First-principles data

HfTi2S6 in P-31m; HSE; optical permittivity ε_opt 9.74; index of refraction 3.12; birefringence δ 1.041; R (below E_g) 0.265; electronic polarisability 32.5 Å³ per formula unit